Calculated properties

## gaseous WOF4(NHMe2)
PBE0-D3(BJ) results
r(W-O) between the central atom and the ligand: 1.679 Å
r(W-F) between the central atom and the ligand: 1.864 Å
r(W-N) between the central atom and the ligand: 2.424 Å
intrinsic atomic orbital partial charge on the central tungsten: 2.24 e
QTAIM charge on the central W: 3.30 e

## second transition state in the aqueous cleavage of the W-O bond of WO2(OH)-OWO2OH (a cluster model of WO3) by acetic acid, 3 further explicit waters, etchant at 1 mol/L, a path on which the metal first binds the new group; at this point: H transfer
B3LYP-D4/C-PCM results
length of the W–O bond to the leaving group: 2.164 Å
magnitude of the imaginary vibrational frequency: 778 cm⁻¹

## the second transition state in the aqueous cleavage of the W-O bond of WO2(OH)-OWO2OH (a cluster model of WO3) by HCl, 3 further explicit waters, etchant at 1 mol/L, its parts already together, a path on which the metal first binds the new group; at this point: H transfer
B3LYP-D4/C-PCM results
length of the W–O bond to the leaving group: 2.226 Å
magnitude of the imaginary vibrational frequency: 319 cm⁻¹

## gaseous WOBr3, name: tribromooxotungsten
ωB97X-D3(BJ) results
W–O interatomic distance: 1.670 Å
minimum center–ligand bond length r(W–Br): 2.391 Å
longest W–Br distance from the central atom to a ligand: 2.397 Å
smallest Br–W–Br bond angle: 98 degrees
max. bond angle Br-W-Br: 112 degrees
minimum Br-W-O angle: 108 degrees

## gaseous W(OMe), name: methoxotungsten
ωB97X-D3(BJ) results
remark: a ground state's spin is unsure
W–O interatomic distance: 1.829 Å

## second intermediate in the aqueous cleavage of the W-O bond of WO2(OH)-OWO2OH (a cluster model of WO3) by F⁻, 3 further explicit waters, etchant at 1 mol/L, a path on which the metal first binds the new group; at this point: with the bond whole and a new group other than water on the metal
B3LYP-D4/C-PCM results
length of the W–O bond to the leaving group: 2.370 Å
new W–F bond length: 1.948 Å
bond angle between the newly attached and departing groups: 76 degrees

## third transition state in the aqueous cleavage of the W-O bond of WO2(OH)-OWO2OH (a cluster model of WO3) by Cl⁻, 3 further explicit waters, etchant at 1 mol/L, a path on which the metal first binds the new group; at this point: W-O breaks
B3LYP-D4/C-PCM results
length of the W–O bond to the leaving group: 3.210 Å
magnitude of the imaginary vibrational frequency: 94 cm⁻¹

## gaseous WO2Br2
PBE0-D3(BJ) results
r(W-O) between the central atom and the ligand: 1.686 Å
r(W-Br) between the central atom and the ligand: 2.392 Å
intrinsic atomic orbital partial charge on the central tungsten: 1.58 e
QTAIM charge on the central W: 2.58 e

## intermediate minimum on the reaction profile for W–O scission by H2PO4⁻ in the water-solvated WO3 model cluster WO2(OH)-OWO2OH, 3 further explicit waters, etchant at 1 mol/L, a path on which the metal first binds the new group; at this point: with the bond whole and a new group other than water on the metal
B3LYP-D4/C-PCM results
length of the W–O bond to the leaving group: 2.124 Å

## gaseous W(O)Me⁻, triplet, anion of: methyloxotungsten
ωB97X-D3(BJ) results
W–O interatomic distance: 1.715 Å
W–C interatomic distance: 2.162 Å
C–W–O angle: 131 degrees

## reactant-complex minimum on the gas-phase potential energy surface for WCl5 + HOSiH2OSiH2OH → W(OSiH2OSiH2OH)Cl4 + HCl, doublet; path: proton relay through the neighboring OH; second reactant: a molecular model of a pair of neighbouring silanols; surface modeled: silica
ωB97X-D3(BJ) results
separation of the tungsten and oxygen atoms between which the reaction forms a bond: 2.15 Å
bond order (Mayer) of the W–O bond formed on going from reactants to products: 0.42
separation of the hydrogen and chlorine atoms between which the reaction forms a bond: 3.75 Å
bond order (Mayer) of the H–Cl bond formed on going from reactants to products: 0.00
separation of the hydrogen and oxygen atoms between which the reaction forms a bond: 1.74 Å
bond order (Mayer) of the H–O bond formed on going from reactants to products: 0.07

## gaseous WO(NH2)2⁻, doublet, anion of: diamidooxotungsten
ωB97X-D3(BJ) results
W–O interatomic distance: 1.721 Å
W–N distance (center to ligand): 2.012 Å
N–W–N valence angle: 121 degrees
minimum N-W-O angle: 119 degrees
maximum bond angle θ(N-W-O): 120 degrees